DFT results

AcInTe2 (space group P21/m) | PBEsol | total (electronic + ionic) dielectric constant 27.2